First-principles data

r²SCAN run on Y2NiSi3 (space group #69) finished: imaginary part of the interband dielectric function at 3 eV = 15, imaginary part of the interband dielectric function at 5 eV = 11
r²SCAN run on CuZnP (space group #160) finished: imaginary part of the interband dielectric function at 0.5 eV = 0.43, imaginary part of the interband dielectric function at 0.75 eV = 0.85, imaginary part of the interband dielectric function at 1 eV = 1.4, imaginary part of the interband dielectric function at 1.25 eV = 4.1, imaginary part of the interband dielectric function at 1.5 eV = 4.7, imaginary part of the interband dielectric function at 2 eV = 4.6
r²SCAN run on Mg2PdCu2 (space group #166) finished: imaginary part of the interband dielectric function at 0.5 eV = 85, imaginary part of the interband dielectric function at 0.75 eV = 79, imaginary part of the interband dielectric function at 1 eV = 35, imaginary part of the interband dielectric function at 1.25 eV = 17, imaginary part of the interband dielectric function at 1.5 eV = 9.0, imaginary part of the interband dielectric function at 2 eV = 5.8
r²SCAN run on YFeNi4 (space group #65) finished: imaginary part of the interband dielectric function at 3 eV = 13, imaginary part of the interband dielectric function at 5 eV = 6.0